Relaxed structures from a DFT study of interstitial B at the coincidence interface of Al-terminated θ-CuAl2(001) with N-terminated WC-type TaN(0001)

They can include metastable forms and reference structures, such as a clean host or a free molecule. Learned potentials proposed many of the starting structures, and made any amorphous part.

A periodic cell (Al70BCu35N60Ta45), relaxed in r2SCAN with the first 48 atoms held:
211
Lattice="6.0007 6.0007 0 -12.0015 6.0007 0 1.5852 -1.3009 23.6396" pbc="T T T"
Al -7.888 7.92 0.048
Al -6.101 5.564 0.121
Cu -2.649 1.955 0.207
Cu -4.348 3.861 0.344
Cu -5.014 10.534 0.313
Cu 1.982 3.506 0.373
Ta 2.414 3.296 19.545
Ta -8.792 6.501 19.523
Ta 0.441 1.294 19.583
Ta -2.379 2.1 19.61
Ta -5.167 2.895 19.628
Ta -8.007 3.704 19.608
Ta -0.363 4.107 19.622
Ta 4.445 5.267 19.611
Ta -6.003 5.741 19.588
Ta 1.62 6.073 19.624
Ta -3.972 7.672 19.572
Ta -6.811 8.509 19.629
Ta -4.737 10.483 19.587
Ta -3.17 4.881 19.679
Ta -1.151 6.881 19.659
N 3.539 2.09 20.931
N -4.884 4.519 20.934
N -5.588 7.357 20.91
N 1.65 0.088 20.95
N -1.157 0.886 21.026
N -3.944 1.644 20.988
N 0.851 2.896 20.973
N -1.916 3.66 20.967
N 5.71 4.121 21.015
N 2.834 4.846 21.013
N -7.643 5.353 20.952
N 0.045 5.705 20.963
N -2.757 6.54 20.968
N -3.585 9.213 20.992
N -0.752 8.518 21.182
Al 0.135 -0.305 21.998
Al -0.708 2.571 22.012
Al -6.489 4.3 21.966
Al 3.184 6.413 22.008
Al -2.411 8.03 22.04
Al -5.239 8.851 21.987
Al 2.431 3.262 22.124
Cu -4.394 6.072 22.137
Al -8.789 6.513 22.086
Al 0.871 7.958 22.419
Cu -2.256 4.601 22.759
Al 0.235 5.35 22.809
Cu -0.264 2.625 0.261
Cu 4.319 4.391 0.649
Cu 0.549 7.713 0.597
Cu -1.998 4.72 0.656
Cu -8.507 5.159 0.695
Cu -5.393 7.992 0.728
Al -10.328 6.82 0.996
Al 2.296 5.955 1.328
Al -1.039 0.678 1.661
Al -3.943 6.065 1.716
Al -3.302 8.966 1.671
Al 0.128 4.397 2.068
Al -1.334 7.008 2.052
Al -5.997 3.845 2.22
Al -3.08 2.768 2.318
Al -7.161 6.75 2.296
Al -8.864 8.761 2.396
Al -6.024 9.885 2.389
Cu 0.791 2.037 2.896
Cu -8.143 4.659 3.119
Cu -2.156 4.903 3.111
Cu 3.872 4.918 3.107
Cu 0.827 7.671 3.126
Cu -5.101 7.749 3.187
Al 5.88 5.91 4.24
Al -9.29 6.743 4.184
Al -1.176 2.818 4.315
Al -4.273 3.876 4.425
Al 1.76 3.961 4.444
Al 2.881 6.823 4.367
Al -3.112 6.869 4.394
Al -4.215 9.897 4.359
Al -6.117 5.725 4.5
Al -0.142 5.79 4.509
Al -7.279 8.68 4.541
Al -1.2 8.732 4.473
Cu 0.843 1.867 5.433
Cu -2.175 4.826 5.517
Cu 3.852 4.806 5.541
Cu -8.238 4.863 5.518
Cu 0.837 7.775 5.648
Cu -5.156 7.868 5.562
Al -1.192 0.897 6.619
Al -3.088 2.805 6.557
Al -4.227 5.767 6.681
Al -10.177 5.995 6.727
Al -3.142 8.843 6.69
Al 2.799 2.797 6.823
Al -0.119 3.725 6.786
Al -6.217 3.871 6.752
Al 1.949 5.657 6.823
Al -1.264 6.832 6.808
Al -7.197 6.893 6.793
Al -6.326 9.787 6.86
B 6.024 5.704 7.892
Cu -2.09 4.742 7.963
Cu -8.268 4.831 7.965
Cu -5.05 7.877 7.989
Al 0.944 7.75 8.184
Cu -4.329 4.022 8.607
Al 0.503 1.525 8.989
Al -2.351 2.29 9.002
Al 4.227 5.143 8.982
Al -4.813 10.411 9.033
Al -6.117 5.788 9.084
Al -3.371 6.433 9.118
Al -8.812 6.896 9.06
Cu -6.67 3.27 9.188
Cu -6.976 8.609 9.234
Cu -3.047 8.841 9.196
Cu 2.404 3.294 9.264
Cu -0.21 3.94 9.3
Cu 1.827 5.847 9.307
Cu -0.905 6.597 9.315
Al -9.195 4.885 11.187
Al 5.994 5.724 11.219
Al 0.529 7.234 11.239
Al -2.229 7.971 11.227
Al -5.176 8.918 11.21
Al 2.003 1.692 11.284
Al -0.81 2.537 11.292
Al 4.026 3.686 11.252
Al -6.305 4.102 11.346
Al 1.253 4.466 11.261
Al -1.51 5.197 11.254
Al 3.189 6.535 11.269
Al -7.18 6.912 11.259
Al -4.386 6.02 11.38
N -1.179 0.897 12.33
N -7.597 5.278 12.307
N -10.376 6.083 12.347
N -5.559 7.315 12.308
N -8.369 8.082 12.348
N -0.739 8.463 12.346
N -3.562 9.28 12.324
N -6.368 10.093 12.346
N 0.845 2.872 12.366
N -1.904 3.704 12.399
N -4.822 4.533 12.421
N 2.854 4.867 12.359
N 0.057 5.667 12.382
N -2.742 6.469 12.359
N 2.02 7.622 12.391
Ta 0.424 1.286 13.811
Ta -2.388 2.106 13.776
Ta -5.148 2.884 13.781
Ta 2.439 3.281 13.819
Ta -0.357 4.084 13.831
Ta -3.164 4.868 13.786
Ta 4.432 5.293 13.809
Ta -5.981 5.697 13.817
Ta 1.639 6.076 13.826
Ta -8.775 6.481 13.801
Ta -1.157 6.879 13.825
Ta -3.961 7.693 13.802
Ta -6.765 8.493 13.805
Ta -1.973 9.681 13.797
Ta -4.771 10.489 13.796
N 1.625 0.086 15.234
N -1.18 0.895 15.242
N -3.973 1.693 15.244
N 3.633 2.088 15.236
N -1.975 3.692 15.247
N 5.631 4.092 15.238
N -4.773 4.492 15.239
N -7.579 5.282 15.238
N -2.77 6.484 15.248
N -5.568 7.298 15.241
N -0.766 8.491 15.245
N -3.569 9.289 15.234
N 0.829 2.884 15.25
N 2.837 4.89 15.251
N 0.027 5.695 15.269
Ta 0.424 1.288 16.693
Ta -2.373 2.091 16.704
Ta -5.17 2.89 16.711
Ta 2.43 3.291 16.691
Ta -7.964 3.681 16.699
Ta -0.374 4.091 16.716
Ta -3.171 4.888 16.719
Ta 4.433 5.292 16.703
Ta -5.968 5.688 16.699
Ta 1.631 6.093 16.715
Ta -8.771 6.485 16.678
Ta -1.167 6.889 16.723
Ta -3.965 7.682 16.697
Ta -6.768 8.491 16.698
Ta -4.769 10.485 16.692
N 1.616 0.092 18.103
N -1.176 0.891 18.126
N -3.977 1.699 18.146
N 3.625 2.099 18.101
N 0.821 2.889 18.114
N 5.63 4.093 18.13
N 2.836 4.898 18.127
N -7.578 5.291 18.113
N -5.588 7.306 18.114
N -0.771 8.497 18.149
N -3.569 9.289 18.117
N -1.981 3.696 18.153
N -4.776 4.495 18.152
N 0.026 5.699 18.151
N -2.764 6.476 18.153

A periodic cell (Al70BCu35N60Ta45), relaxed in r2SCAN with the first 48 atoms held:
211
Lattice="6.0007 6.0007 0 -12.0015 6.0007 0 1.5852 -1.3009 23.6396" pbc="T T T"
Al -7.888 7.92 0.048
Al -6.101 5.564 0.121
Cu -2.649 1.955 0.207
Cu -4.348 3.861 0.344
Cu -5.014 10.534 0.313
Cu 1.982 3.506 0.373
Ta 2.414 3.296 19.545
Ta -8.792 6.501 19.523
Ta 0.441 1.294 19.583
Ta -2.379 2.1 19.61
Ta -5.167 2.895 19.628
Ta -8.007 3.704 19.608
Ta -0.363 4.107 19.622
Ta 4.445 5.267 19.611
Ta -6.003 5.741 19.588
Ta 1.62 6.073 19.624
Ta -3.972 7.672 19.572
Ta -6.811 8.509 19.629
Ta -4.737 10.483 19.587
Ta -3.17 4.881 19.679
Ta -1.151 6.881 19.659
N 3.539 2.09 20.931
N -4.884 4.519 20.934
N -5.588 7.357 20.91
N 1.65 0.088 20.95
N -1.157 0.886 21.026
N -3.944 1.644 20.988
N 0.851 2.896 20.973
N -1.916 3.66 20.967
N 5.71 4.121 21.015
N 2.834 4.846 21.013
N -7.643 5.353 20.952
N 0.045 5.705 20.963
N -2.757 6.54 20.968
N -3.585 9.213 20.992
N -0.752 8.518 21.182
Al 0.135 -0.305 21.998
Al -0.708 2.571 22.012
Al -6.489 4.3 21.966
Al 3.184 6.413 22.008
Al -2.411 8.03 22.04
Al -5.239 8.851 21.987
Al 2.431 3.262 22.124
Cu -4.394 6.072 22.137
Al -8.789 6.513 22.086
Al 0.871 7.958 22.419
Cu -2.256 4.601 22.759
Al 0.235 5.35 22.809
Cu -0.261 2.575 0.207
Cu -1.939 4.66 0.649
Cu 0.61 7.684 0.603
Cu 4.338 4.405 0.689
Cu -8.521 5.169 0.686
Cu -5.35 7.966 0.708
Al -10.369 6.82 1.007
Al 2.308 5.899 1.402
Al -3.232 8.917 1.634
Al -3.881 6.009 1.692
Al -1.068 0.714 1.81
Al -1.261 6.902 2.014
Al 0.197 4.192 2.137
Al -5.909 3.771 2.225
Al -3.088 2.722 2.318
Al -7.154 6.742 2.288
Al -8.889 8.724 2.406
Al -5.987 9.822 2.389
Cu 0.849 1.86 3.06
Cu -8.056 4.606 3.079
Cu -2.066 4.811 3.086
Cu 0.87 7.53 3.13
Cu -5.05 7.67 3.146
Cu 3.943 4.826 3.201
Al -1.118 2.67 4.339
Al -9.197 6.688 4.282
Al -3.048 6.763 4.328
Al -4.118 9.81 4.279
Al -4.232 3.744 4.437
Al -6.048 5.63 4.43
Al 5.967 5.724 4.403
Al 2.925 6.713 4.395
Al -1.144 8.632 4.417
Al -0.043 5.63 4.531
Al 1.854 3.782 4.579
Al -7.225 8.621 4.55
Cu -2.105 4.703 5.453
Cu -8.126 4.783 5.491
Cu -5.103 7.725 5.509
Cu 0.892 1.672 5.611
Cu 0.851 7.642 5.637
Cu 3.966 4.713 5.677
Al -3.024 2.638 6.499
Al -3.106 8.791 6.477
Al -4.15 5.566 6.568
Al -6.167 3.735 6.732
Al -1.113 0.744 6.767
Al -0.004 3.618 6.788
Al -10.137 5.736 6.794
Al -1.297 6.74 6.807
Al -7.142 6.767 6.757
Al -6.102 9.723 6.832
Al 2.891 2.677 6.882
Al 2.011 5.535 6.866
Cu -2.004 4.494 7.836
Cu -4.939 7.639 7.861
Cu -8.159 4.706 7.984
Al 0.983 7.647 8.137
Cu -4.275 3.905 8.547
Cu -2.644 8.37 8.76
Al 0.544 1.435 8.893
Al 4.307 5.081 8.899
Al -2.294 2.102 8.964
Al -8.753 6.849 9.047
Al -4.543 10.107 8.98
Al -6.028 5.745 9.116
Al -3.209 6.029 9.094
Cu -6.506 3.219 9.24
Cu -6.811 8.601 9.209
Cu 2.387 3.285 9.264
Cu -0.192 3.884 9.304
Cu 1.864 5.812 9.322
Cu -0.834 6.471 9.3
B -4.338 7.706 9.791
Al 5.997 5.709 11.139
Al 4.013 3.672 11.222
Al -9.217 4.951 11.223
Al 0.507 7.285 11.232
Al -2.333 8.039 11.181
Al 2.007 1.717 11.266
Al -0.833 2.549 11.287
Al 1.235 4.477 11.264
Al -1.542 5.218 11.293
Al 3.174 6.537 11.277
Al -7.18 6.908 11.266
Al -5.185 8.892 11.322
Al -6.304 4.136 11.367
Al -4.443 6.124 11.378
N 1.604 0.098 12.325
N -1.179 0.896 12.297
N -7.607 5.295 12.326
N -2.772 6.504 12.337
N -0.771 8.478 12.331
N -3.548 9.303 12.315
N -6.374 10.108 12.317
N 0.833 2.878 12.357
N -1.918 3.713 12.4
N -4.826 4.579 12.426
N 2.847 4.872 12.352
N 0.044 5.685 12.376
N -5.618 7.315 12.423
N 2.007 7.636 12.385
N -8.377 8.089 12.353
Ta 0.413 1.294 13.799
Ta -2.398 2.115 13.769
Ta -5.16 2.899 13.775
Ta 2.427 3.292 13.814
Ta -0.368 4.095 13.828
Ta -3.178 4.885 13.783
Ta 4.424 5.302 13.797
Ta -5.995 5.709 13.843
Ta 1.626 6.089 13.821
Ta -8.789 6.494 13.805
Ta -1.173 6.896 13.813
Ta -3.973 7.705 13.82
Ta -6.784 8.505 13.822
Ta -1.98 9.692 13.802
Ta -4.78 10.505 13.797
N 1.613 0.096 15.233
N -1.188 0.903 15.234
N -3.981 1.702 15.238
N 3.62 2.099 15.241
N 0.819 2.892 15.245
N -1.984 3.7 15.242
N 5.622 4.105 15.24
N -4.778 4.499 15.244
N 2.829 4.9 15.245
N -7.591 5.291 15.248
N -2.777 6.495 15.249
N -0.772 8.498 15.244
N -3.577 9.301 15.239
N 0.018 5.705 15.263
N -5.581 7.309 15.257
Ta 0.416 1.295 16.689
Ta -2.378 2.097 16.701
Ta -5.175 2.895 16.709
Ta 2.423 3.298 16.689
Ta -7.97 3.687 16.701
Ta -0.38 4.097 16.713
Ta -3.175 4.893 16.718
Ta 4.426 5.299 16.699
Ta -5.974 5.693 16.707
Ta 1.625 6.1 16.712
Ta -8.779 6.492 16.68
Ta -1.172 6.895 16.721
Ta -3.97 7.688 16.702
Ta -6.776 8.499 16.703
Ta -4.776 10.492 16.692
N 1.611 0.096 18.104
N -1.18 0.894 18.124
N -3.979 1.702 18.145
N 3.62 2.103 18.102
N 0.817 2.893 18.113
N 5.626 4.098 18.131
N 2.832 4.902 18.126
N -7.583 5.294 18.115
N 0.023 5.702 18.149
N -5.591 7.311 18.118
N -0.773 8.5 18.149
N -3.572 9.293 18.119
N -1.984 3.699 18.152
N -4.778 4.497 18.153
N -2.766 6.479 18.153

A periodic cell (Al70BCu35N60Ta45), relaxed in r2SCAN with the first 48 atoms held:
211
Lattice="6.0007 6.0007 0 -12.0015 6.0007 0 1.5852 -1.3009 23.6396" pbc="T T T"
Al -7.888 7.92 0.048
Al -6.101 5.564 0.121
Cu -2.649 1.955 0.207
Cu -4.348 3.861 0.344
Cu -5.014 10.534 0.313
Cu 1.982 3.506 0.373
Ta 2.414 3.296 19.545
Ta -8.792 6.501 19.523
Ta 0.441 1.294 19.583
Ta -2.379 2.1 19.61
Ta -5.167 2.895 19.628
Ta -8.007 3.704 19.608
Ta -0.363 4.107 19.622
Ta 4.445 5.267 19.611
Ta -6.003 5.741 19.588
Ta 1.62 6.073 19.624
Ta -3.972 7.672 19.572
Ta -6.811 8.509 19.629
Ta -4.737 10.483 19.587
Ta -3.17 4.881 19.679
Ta -1.151 6.881 19.659
N 3.539 2.09 20.931
N -4.884 4.519 20.934
N -5.588 7.357 20.91
N 1.65 0.088 20.95
N -1.157 0.886 21.026
N -3.944 1.644 20.988
N 0.851 2.896 20.973
N -1.916 3.66 20.967
N 5.71 4.121 21.015
N 2.834 4.846 21.013
N -7.643 5.353 20.952
N 0.045 5.705 20.963
N -2.757 6.54 20.968
N -3.585 9.213 20.992
N -0.752 8.518 21.182
Al 0.135 -0.305 21.998
Al -0.708 2.571 22.012
Al -6.489 4.3 21.966
Al 3.184 6.413 22.008
Al -2.411 8.03 22.04
Al -5.239 8.851 21.987
Al 2.431 3.262 22.124
Cu -4.394 6.072 22.137
Al -8.789 6.513 22.086
Al 0.871 7.958 22.419
Cu -2.256 4.601 22.759
Al 0.235 5.35 22.809
Cu -0.264 2.583 0.207
Cu -1.981 4.7 0.643
Cu 0.576 7.703 0.604
Cu 4.332 4.42 0.699
Cu -8.517 5.169 0.701
Cu -5.388 7.994 0.732
Al -10.371 6.822 1.007
Al 2.28 5.926 1.413
Al -3.924 6.054 1.698
Al -3.279 8.952 1.674
Al -1.095 0.76 1.819
Al -1.307 6.964 2.037
Al 0.119 4.267 2.072
Al -5.977 3.816 2.216
Al -3.127 2.774 2.301
Al -7.162 6.747 2.293
Al -8.88 8.762 2.399
Al -5.976 9.91 2.421
Cu 0.825 1.952 2.996
Cu -8.11 4.642 3.116
Cu -2.149 4.875 3.099
Cu 0.837 7.636 3.136
Cu 3.916 4.883 3.209
Cu -5.092 7.727 3.18
Al -1.188 2.745 4.239
Al -9.236 6.743 4.227
Al -4.267 3.841 4.435
Al 5.918 5.821 4.413
Al -3.087 6.847 4.375
Al 2.892 6.805 4.391
Al -4.156 9.835 4.393
Al 1.812 3.921 4.48
Al -6.105 5.704 4.488
Al -0.128 5.761 4.452
Al -1.193 8.7 4.461
Al -7.276 8.697 4.555
Cu -8.2 4.829 5.52
Cu -2.187 4.806 5.521
Cu -5.146 7.824 5.546
Cu 0.837 1.815 5.557
Cu 0.834 7.744 5.649
Cu 3.887 4.819 5.698
Al -3.076 2.781 6.524
Al -0.13 3.846 6.468
Al -4.209 5.748 6.646
Al -1.165 0.896 6.737
Al -6.205 3.868 6.724
Al -10.19 5.884 6.688
Al -3.107 8.786 6.729
Al -1.226 6.73 6.803
Al -7.221 6.89 6.766
Al -6.147 9.825 6.782
Al 2.765 2.819 6.874
Al 1.918 5.669 6.856
Cu -8.277 4.829 7.962
Cu -5.054 7.817 7.96
Cu -1.961 4.593 8.124
Al 0.909 7.773 8.185
Cu -4.36 4.068 8.537
Cu 0.513 4.544 8.641
Al 0.484 1.819 8.892
Al -2.435 2.095 8.931
Al 4.418 5.177 8.867
Al -4.849 10.588 8.944
Al -8.874 6.919 9.022
Al -6.129 5.786 9.078
Al -3.363 6.42 9.094
Cu -6.726 3.301 9.18
Cu -6.93 8.67 9.194
Cu 2.583 3.359 9.307
Cu -0.959 6.713 9.314
Cu -3.167 8.887 9.257
Cu 2.146 6.107 9.378
B -0.905 3.492 9.619
Al 1.283 4.471 11.188
Al -9.159 4.872 11.161
Al -1.564 5.142 11.197
Al 6.04 5.72 11.183
Al -7.169 6.91 11.236
Al 0.52 7.229 11.24
Al -2.226 7.955 11.219
Al -5.132 8.887 11.161
Al 2.036 1.717 11.269
Al 4.046 3.674 11.255
Al -6.303 4.098 11.344
Al -0.825 2.555 11.424
Al -4.381 6.016 11.373
Al 3.171 6.52 11.4
N -1.168 0.89 12.297
N 0.852 2.892 12.34
N -7.593 5.282 12.302
N 0.049 5.634 12.322
N -10.372 6.093 12.309
N -5.556 7.314 12.302
N -8.354 8.081 12.341
N -0.739 8.46 12.343
N -3.561 9.287 12.33
N -6.354 10.101 12.3
N -4.823 4.531 12.422
N 2.858 4.857 12.37
N -2.747 6.466 12.361
N 2.004 7.633 12.424
N -1.933 3.712 12.465
Ta 0.429 1.288 13.805
Ta -2.397 2.108 13.804
Ta -5.156 2.883 13.789
Ta 2.441 3.284 13.814
Ta -0.36 4.091 13.837
Ta -3.169 4.872 13.798
Ta 4.44 5.292 13.807
Ta -5.982 5.699 13.813
Ta 1.629 6.07 13.83
Ta -8.773 6.483 13.79
Ta -1.163 6.875 13.816
Ta -3.962 7.696 13.798
Ta -6.758 8.495 13.792
Ta -1.974 9.681 13.794
Ta -4.767 10.492 13.78
N 1.625 0.088 15.223
N -1.177 0.895 15.241
N 3.636 2.09 15.226
N 0.83 2.886 15.246
N 5.633 4.094 15.228
N -4.777 4.493 15.243
N 2.839 4.89 15.247
N -7.58 5.285 15.233
N -2.771 6.487 15.248
N -5.569 7.301 15.236
N -0.77 8.489 15.243
N -3.571 9.292 15.229
N -3.978 1.691 15.252
N -1.978 3.694 15.258
N 0.024 5.694 15.268
Ta 0.425 1.288 16.69
Ta -2.373 2.09 16.712
Ta -5.173 2.891 16.714
Ta 2.432 3.29 16.688
Ta -7.966 3.683 16.697
Ta -0.373 4.091 16.719
Ta -3.173 4.889 16.723
Ta 4.435 5.292 16.702
Ta -5.97 5.69 16.698
Ta 1.63 6.092 16.718
Ta -8.771 6.487 16.673
Ta -1.169 6.89 16.722
Ta -3.966 7.684 16.695
Ta -6.767 8.492 16.693
Ta -4.769 10.487 16.687
N 1.616 0.093 18.1
N -1.175 0.89 18.125
N -3.978 1.698 18.148
N 3.625 2.099 18.098
N 0.822 2.888 18.113
N 5.63 4.093 18.128
N 2.837 4.897 18.125
N -7.579 5.292 18.111
N -5.588 7.307 18.112
N -0.772 8.498 18.148
N -3.57 9.29 18.116
N -1.982 3.696 18.154
N -4.777 4.496 18.152
N 0.025 5.7 18.151
N -2.764 6.478 18.152

A periodic cell (Al70BCu35N60Ta45), relaxed in r2SCAN with the first 48 atoms held:
211
Lattice="6.0007 6.0007 0 -12.0015 6.0007 0 1.5852 -1.3009 23.6396" pbc="T T T"
Al -7.888 7.92 0.048
Al -6.101 5.564 0.121
Cu -2.649 1.955 0.207
Cu -4.348 3.861 0.344
Cu -5.014 10.534 0.313
Cu 1.982 3.506 0.373
Ta 2.414 3.296 19.545
Ta -8.792 6.501 19.523
Ta 0.441 1.294 19.583
Ta -2.379 2.1 19.61
Ta -5.167 2.895 19.628
Ta -8.007 3.704 19.608
Ta -0.363 4.107 19.622
Ta 4.445 5.267 19.611
Ta -6.003 5.741 19.588
Ta 1.62 6.073 19.624
Ta -3.972 7.672 19.572
Ta -6.811 8.509 19.629
Ta -4.737 10.483 19.587
Ta -3.17 4.881 19.679
Ta -1.151 6.881 19.659
N 3.539 2.09 20.931
N -4.884 4.519 20.934
N -5.588 7.357 20.91
N 1.65 0.088 20.95
N -1.157 0.886 21.026
N -3.944 1.644 20.988
N 0.851 2.896 20.973
N -1.916 3.66 20.967
N 5.71 4.121 21.015
N 2.834 4.846 21.013
N -7.643 5.353 20.952
N 0.045 5.705 20.963
N -2.757 6.54 20.968
N -3.585 9.213 20.992
N -0.752 8.518 21.182
Al 0.135 -0.305 21.998
Al -0.708 2.571 22.012
Al -6.489 4.3 21.966
Al 3.184 6.413 22.008
Al -2.411 8.03 22.04
Al -5.239 8.851 21.987
Al 2.431 3.262 22.124
Cu -4.394 6.072 22.137
Al -8.789 6.513 22.086
Al 0.871 7.958 22.419
Cu -2.256 4.601 22.759
Al 0.235 5.35 22.809
Cu -0.265 2.585 0.22
Cu 0.604 7.687 0.591
Cu 4.334 4.407 0.688
Cu -1.94 4.661 0.66
Cu -8.519 5.16 0.681
Cu -5.354 7.964 0.708
Al -10.361 6.818 1.005
Al 2.307 5.905 1.389
Al -3.232 8.912 1.625
Al -3.876 6.012 1.685
Al -1.061 0.705 1.795
Al -1.254 6.905 2.018
Al 0.199 4.21 2.146
Al -5.899 3.762 2.216
Al -3.063 2.734 2.318
Al -7.16 6.738 2.285
Al -8.886 8.723 2.409
Al -5.996 9.814 2.386
Cu 0.849 1.862 3.054
Cu -8.049 4.597 3.076
Cu -2.065 4.827 3.112
Cu 0.896 7.518 3.105
Cu -5.049 7.666 3.132
Cu 3.941 4.828 3.203
Al -1.105 2.701 4.347
Al -9.189 6.687 4.272
Al -3.055 6.776 4.342
Al -4.127 9.797 4.268
Al -4.2 3.778 4.433
Al -6.045 5.63 4.425
Al 5.965 5.735 4.398
Al 2.955 6.724 4.403
Al -1.124 8.62 4.395
Al -0.026 5.643 4.538
Al 1.857 3.782 4.582
Al -7.234 8.629 4.564
Cu -8.133 4.755 5.478
Cu -2.092 4.75 5.497
Cu -5.131 7.721 5.5
Cu 0.898 1.682 5.601
Cu 0.902 7.649 5.602
Cu 3.975 4.719 5.688
Al -3.136 8.73 6.442
Al -2.981 2.68 6.5
Al -6.064 3.748 6.637
Al -4.136 5.657 6.631
Al -1.103 0.758 6.766
Al -0.039 3.609 6.803
Al -10.161 5.728 6.752
Al -7.114 6.784 6.76
Al -1.247 6.786 6.811
Al 2.892 2.664 6.89
Al 1.997 5.491 6.86
Al -6.103 9.703 6.869
Cu -1.996 4.598 7.907
Cu -8.106 4.685 7.862
Cu -4.961 7.688 7.95
Al 1.066 7.619 8.093
Cu -4.221 3.906 8.502
Cu -2.649 8.341 8.711
Al 0.556 1.408 8.908
Al 4.278 5.084 8.878
Al -2.247 2.143 8.96
Al -8.77 6.774 9.039
Al -4.473 10.161 8.986
Cu -6.389 3.144 9.148
Al -6.067 5.678 9.102
Al -3.331 6.141 9.163
Cu -6.884 8.614 9.212
Cu 2.398 3.264 9.265
Cu -0.171 3.892 9.307
Cu 1.858 5.79 9.323
Cu -0.845 6.522 9.298
B -8.121 4.005 9.78
Al 6.003 5.721 11.139
Al 3.999 3.682 11.23
Al -7.171 6.915 11.249
Al 0.502 7.27 11.238
Al -2.299 8.061 11.17
Al 2.019 1.713 11.26
Al -0.824 2.55 11.29
Al -6.404 4.15 11.347
Al 1.237 4.474 11.271
Al -9.182 4.907 11.328
Al -1.542 5.228 11.276
Al 3.167 6.547 11.27
Al -5.242 8.94 11.252
Al -4.42 6.018 11.399
N -1.182 0.896 12.296
N 5.614 4.119 12.326
N -10.392 6.095 12.321
N -5.578 7.322 12.328
N -0.779 8.486 12.323
N -3.592 9.267 12.328
N 0.836 2.876 12.361
N -1.919 3.714 12.394
N -4.865 4.537 12.429
N 2.845 4.875 12.353
N -7.593 5.333 12.411
N 0.041 5.681 12.38
N -2.761 6.502 12.352
N 2.002 7.635 12.385
N -8.373 8.091 12.355
Ta 0.413 1.294 13.799
Ta -2.4 2.115 13.767
Ta -5.167 2.895 13.775
Ta 2.428 3.292 13.816
Ta -0.371 4.095 13.828
Ta -3.182 4.878 13.782
Ta 4.421 5.304 13.797
Ta -5.994 5.709 13.842
Ta 1.625 6.088 13.822
Ta -8.786 6.501 13.818
Ta -1.176 6.894 13.815
Ta -3.973 7.7 13.809
Ta -6.779 8.507 13.809
Ta -1.987 9.691 13.815
Ta -4.788 10.499 13.8
N 1.611 0.096 15.236
N -1.189 0.903 15.234
N -3.982 1.701 15.238
N 3.622 2.101 15.242
N 0.818 2.892 15.245
N -1.986 3.699 15.242
N 5.619 4.103 15.239
N -4.781 4.496 15.244
N 2.828 4.9 15.246
N -2.778 6.491 15.249
N -0.777 8.498 15.246
N -3.582 9.297 15.241
N -7.59 5.294 15.253
N 0.016 5.703 15.264
N -5.578 7.31 15.252
Ta 0.416 1.294 16.689
Ta -2.38 2.096 16.7
Ta -5.177 2.894 16.709
Ta 2.422 3.298 16.689
Ta -7.972 3.686 16.704
Ta -0.381 4.096 16.713
Ta -3.176 4.892 16.718
Ta 4.425 5.299 16.699
Ta -5.974 5.694 16.707
Ta 1.624 6.099 16.712
Ta -8.78 6.493 16.683
Ta -1.174 6.893 16.721
Ta -3.972 7.687 16.7
Ta -6.775 8.499 16.701
Ta -4.777 10.492 16.693
N 1.61 0.096 18.105
N -1.18 0.894 18.125
N -3.98 1.702 18.145
N 3.62 2.104 18.102
N 0.817 2.893 18.113
N 5.625 4.098 18.131
N 2.832 4.902 18.126
N -7.583 5.294 18.116
N 0.022 5.702 18.15
N -5.592 7.31 18.117
N -0.774 8.499 18.15
N -3.573 9.292 18.12
N -1.985 3.698 18.152
N -4.778 4.497 18.153
N -2.766 6.478 18.153
